Relaxed structures from a DFT study of F at the Σ5 (310)[001] symmetric tilt grain boundary in fcc Al

They can include metastable forms and reference structures, such as a clean host or a free molecule. Learned potentials proposed many of the starting structures, and made any amorphous part.

A slab (Al175F), relaxed in r2SCAN with the first 24 atoms held:
176
Lattice="7.9893 6.3161 0 -7.9893 6.3161 0 0 0 40.44" pbc="T T F"
Al -0.998 3.526 19.047
Al 2.997 3.526 19.047
Al -0.998 9.842 19.047
Al 2.997 9.842 19.047
Al -2.995 5.48 19.573
Al 0.999 5.48 19.573
Al 4.994 5.48 19.573
Al 0.999 11.796 19.573
Al -2.995 2.933 20.843
Al 0.999 2.933 20.843
Al -2.995 9.249 20.843
Al 0.999 9.249 20.843
Al -0.998 0.877 21.005
Al -4.992 7.193 21.005
Al -0.998 7.193 21.005
Al 2.997 7.193 21.005
Al -2.995 5.362 22.151
Al 0.999 5.362 22.151
Al 4.994 5.362 22.151
Al 0.999 11.678 22.151
Al -0.998 3.425 22.66
Al 2.997 3.425 22.66
Al -0.998 9.741 22.66
Al 2.997 9.741 22.66
Al -0.993 3.565 6.56
Al 3.001 3.564 6.562
Al -0.992 9.879 6.561
Al 3.001 9.878 6.564
Al -2.988 5.393 7.041
Al 1.004 5.392 7.04
Al 5.001 5.393 7.041
Al 1.006 11.709 7.041
Al -0.992 1.015 7.596
Al -4.986 7.33 7.598
Al -0.991 7.331 7.598
Al 3.002 7.33 7.598
Al -2.988 2.883 8.355
Al 1.004 2.884 8.356
Al -2.989 9.199 8.356
Al 1.004 9.199 8.357
Al -4.989 4.795 9.003
Al -0.995 4.794 9.003
Al 3 4.795 9.002
Al -0.995 11.111 9.001
Al -6.986 6.679 9.562
Al -2.989 6.679 9.563
Al 1.004 6.678 9.563
Al 5 6.679 9.562
Al -0.993 2.226 10.221
Al -4.988 8.542 10.221
Al -0.993 8.542 10.222
Al 3.001 8.542 10.221
Al -2.991 4.115 10.87
Al 1.003 4.115 10.87
Al 4.998 4.116 10.87
Al 1.003 10.432 10.87
Al -4.986 6.023 11.488
Al -0.991 6.022 11.489
Al 3.003 6.022 11.488
Al 6.998 6.022 11.487
Al 1.003 1.593 12.11
Al -2.992 7.911 12.11
Al 1.003 7.91 12.111
Al 4.998 7.91 12.108
Al -0.993 3.5 12.752
Al 3.001 3.501 12.751
Al -0.993 9.817 12.752
Al 3 9.816 12.752
Al -2.993 5.415 13.377
Al 1.002 5.415 13.377
Al 4.997 5.415 13.377
Al 1.002 11.732 13.378
Al -0.999 0.993 14.018
Al -4.993 7.311 14.019
Al -0.998 7.31 14.02
Al 2.996 7.309 14.019
Al -2.994 2.891 14.642
Al 1.001 2.891 14.643
Al -2.994 9.208 14.642
Al 1 9.207 14.644
Al -4.99 4.796 15.268
Al -0.994 4.795 15.268
Al 3.001 4.796 15.267
Al -0.995 11.112 15.268
Al -6.987 6.692 15.902
Al -2.992 6.692 15.902
Al 1.004 6.691 15.902
Al 4.999 6.691 15.902
Al -0.995 2.262 16.553
Al -4.99 8.579 16.552
Al -0.996 8.579 16.552
Al 2.999 8.579 16.553
Al -2.992 4.155 17.125
Al 1.003 4.156 17.126
Al 4.997 4.156 17.125
Al 1.001 10.471 17.125
Al -4.993 6.08 17.801
Al -0.997 6.08 17.803
Al 2.998 6.08 17.802
Al 6.993 6.079 17.803
Al 0.998 7.942 18.45
Al 0.999 1.625 18.452
Al -2.997 7.942 18.451
Al 4.994 7.942 18.453
Al 1.001 1.538 23.232
Al -2.996 7.854 23.233
Al 1.003 7.854 23.234
Al 4.994 7.855 23.232
Al -4.992 5.987 23.889
Al -0.995 5.987 23.889
Al 2.997 5.987 23.89
Al 6.993 5.984 23.894
Al 0.998 4.05 24.575
Al -2.994 4.051 24.575
Al 4.996 4.05 24.576
Al 1 10.367 24.576
Al -0.997 2.167 25.155
Al -4.994 8.486 25.159
Al -0.996 8.481 25.158
Al 2.995 8.483 25.162
Al -6.99 6.595 25.79
Al -2.996 6.597 25.789
Al 0.999 6.59 25.792
Al 4.99 6.591 25.792
Al -4.991 4.692 26.42
Al -1.001 4.698 26.429
Al 2.99 4.692 26.425
Al -1.002 11.005 26.436
Al -2.99 2.79 27.059
Al 0.995 2.79 27.068
Al -2.994 9.103 27.062
Al 0.989 9.096 27.073
Al -0.999 0.876 27.683
Al -4.985 7.194 27.684
Al -0.994 7.193 27.694
Al 2.993 7.196 27.685
Al -2.989 5.296 28.332
Al 1.004 5.299 28.346
Al 4.985 5.293 28.331
Al 1.003 11.61 28.318
Al 2.995 3.408 28.946
Al 3.004 9.717 28.925
Al -0.994 3.412 28.956
Al -0.994 9.696 28.981
Al 0.993 1.5 29.569
Al -2.977 7.812 29.573
Al 0.997 7.806 29.604
Al 4.995 7.8 29.555
Al -4.984 5.93 30.21
Al 2.969 5.937 30.248
Al 6.993 5.913 30.216
Al -0.975 5.931 30.267
Al -3.024 4.037 30.843
Al 1.007 10.378 30.848
Al 0.992 4.08 30.912
Al 4.992 4.063 30.855
Al -1.002 2.146 31.42
Al -5.01 8.487 31.405
Al 3.009 8.478 31.413
Al -0.989 8.487 31.546
Al -6.979 6.553 32.083
Al -2.978 6.613 32.068
Al 5.004 6.574 32.083
Al 0.903 6.608 32.31
Al -1.086 4.584 32.799
Al -4.943 4.732 32.815
Al 3 4.738 32.824
Al -1.002 10.996 32.877
Al -3.044 9.126 33.325
Al 1.079 9.184 33.328
Al 1.042 2.701 33.374
Al -2.993 2.769 33.411
F -0.167 5.859 33.701
Al -0.99 0.93 33.872
Al -4.937 7.255 33.878
Al 3.027 7.301 33.886

A slab (Al175F), relaxed in r2SCAN with the first 24 atoms held:
176
Lattice="7.9893 6.3161 0 -7.9893 6.3161 0 0 0 40.44" pbc="T T F"
Al -0.998 3.526 19.047
Al 2.997 3.526 19.047
Al -0.998 9.842 19.047
Al 2.997 9.842 19.047
Al -2.995 5.48 19.573
Al 0.999 5.48 19.573
Al 4.994 5.48 19.573
Al 0.999 11.796 19.573
Al -2.995 2.933 20.843
Al 0.999 2.933 20.843
Al -2.995 9.249 20.843
Al 0.999 9.249 20.843
Al -0.998 0.877 21.005
Al -4.992 7.193 21.005
Al -0.998 7.193 21.005
Al 2.997 7.193 21.005
Al -2.995 5.362 22.151
Al 0.999 5.362 22.151
Al 4.994 5.362 22.151
Al 0.999 11.678 22.151
Al -0.998 3.425 22.66
Al 2.997 3.425 22.66
Al -0.998 9.741 22.66
Al 2.997 9.741 22.66
F 0.103 6.636 6.125
Al -1.012 3.481 6.567
Al 2.994 3.561 6.553
Al 3.008 9.863 6.575
Al -0.997 9.961 6.569
Al 1.033 5.321 6.99
Al -3.006 5.376 7.051
Al 4.991 5.403 7.057
Al 1.035 11.723 7.051
Al -0.993 7.375 7.476
Al -0.989 0.992 7.628
Al -4.984 7.337 7.602
Al 3.057 7.341 7.653
Al -2.983 9.196 8.347
Al -2.975 2.893 8.382
Al 1.012 2.858 8.37
Al 1 9.218 8.362
Al -4.983 4.798 9.011
Al -0.979 4.822 8.958
Al 3.01 4.774 9.004
Al -0.995 11.115 9.018
Al 0.996 6.678 9.502
Al -6.979 6.677 9.581
Al -2.982 6.687 9.553
Al 5.008 6.677 9.582
Al -0.989 2.231 10.233
Al -4.982 8.537 10.24
Al -0.999 8.542 10.217
Al 2.995 8.546 10.23
Al -2.982 4.121 10.871
Al 1.001 4.123 10.856
Al 4.993 4.118 10.874
Al 1.004 10.433 10.878
Al -4.981 6.025 11.491
Al -0.989 6.026 11.468
Al 2.996 6.024 11.478
Al 7.002 6.026 11.501
Al 1.009 1.598 12.121
Al -2.993 7.914 12.115
Al 1.002 7.908 12.098
Al 4.997 7.911 12.115
Al -0.989 3.504 12.75
Al 2.999 3.505 12.753
Al -0.99 9.815 12.753
Al 3.005 9.82 12.752
Al -2.986 5.418 13.375
Al 1.003 5.417 13.367
Al 4.995 5.416 13.377
Al 1.005 11.734 13.384
Al -0.997 0.995 14.024
Al -4.989 7.311 14.022
Al -0.996 7.309 14.018
Al 2.996 7.311 14.019
Al -2.991 2.893 14.646
Al 1.003 2.893 14.645
Al -2.993 9.21 14.641
Al 1.002 9.205 14.639
Al -4.988 4.797 15.268
Al -0.992 4.796 15.268
Al 2.999 4.799 15.266
Al -0.994 11.113 15.27
Al -6.987 6.693 15.907
Al -2.991 6.693 15.902
Al 1 6.693 15.899
Al 4.999 6.691 15.903
Al 2.999 8.58 16.549
Al -0.994 2.264 16.556
Al -4.99 8.58 16.553
Al -0.994 8.579 16.55
Al -2.992 4.156 17.125
Al 1.004 4.159 17.126
Al 4.997 4.156 17.124
Al 1.003 10.471 17.125
Al -4.991 6.081 17.804
Al -0.997 6.08 17.804
Al 2.998 6.082 17.802
Al 6.993 6.081 17.806
Al 0.996 7.942 18.45
Al 0.999 1.626 18.455
Al -2.995 7.942 18.451
Al 4.994 7.942 18.451
Al 1 1.538 23.232
Al -2.998 7.856 23.233
Al 1.004 7.855 23.232
Al 4.995 7.854 23.231
Al -4.992 5.988 23.889
Al -0.996 5.988 23.886
Al 2.999 5.987 23.889
Al 6.993 5.982 23.895
Al 1 4.049 24.572
Al -2.994 4.051 24.573
Al 4.998 4.05 24.576
Al 0.999 10.366 24.576
Al -0.996 2.165 25.153
Al -4.991 8.483 25.16
Al -0.997 8.482 25.154
Al 2.995 8.484 25.162
Al -6.99 6.593 25.791
Al -2.998 6.593 25.787
Al 1 6.593 25.788
Al 4.991 6.593 25.791
Al -4.995 4.692 26.418
Al -1.001 4.694 26.419
Al 2.994 4.693 26.421
Al -1 11.003 26.438
Al -2.993 2.785 27.058
Al 0.998 2.786 27.059
Al -2.989 9.1 27.067
Al 0.992 9.101 27.069
Al -0.996 0.872 27.685
Al -4.985 7.191 27.689
Al -0.996 7.196 27.683
Al 2.991 7.193 27.69
Al -2.996 5.292 28.325
Al 1.002 5.292 28.326
Al 4.989 5.291 28.329
Al 1.008 11.607 28.33
Al -0.994 3.401 28.935
Al 2.999 3.401 28.939
Al 3.002 9.718 28.938
Al -0.994 9.697 28.986
Al 0.995 1.492 29.568
Al -2.982 7.808 29.59
Al 0.989 7.809 29.589
Al 4.999 7.808 29.569
Al -4.972 5.931 30.232
Al -0.998 5.928 30.208
Al 2.976 5.932 30.235
Al 6.991 5.915 30.224
Al -3.001 4.052 30.859
Al 1.003 4.053 30.86
Al 4.99 4.064 30.862
Al 1.004 10.381 30.862
Al -0.997 2.169 31.429
Al -5.005 8.483 31.414
Al 3.007 8.484 31.416
Al -0.998 8.478 31.552
Al -6.984 6.571 32.092
Al -2.921 6.595 32.148
Al 0.932 6.592 32.144
Al 4.992 6.572 32.094
Al -4.953 4.734 32.831
Al -1 4.658 32.762
Al 2.96 4.732 32.829
Al -0.996 11 32.883
Al -3.05 9.138 33.329
Al 1.057 9.141 33.335
Al -3 2.767 33.398
Al 1.005 2.766 33.394
Al -0.998 0.942 33.877
Al -4.964 7.278 33.878
Al 2.967 7.279 33.877
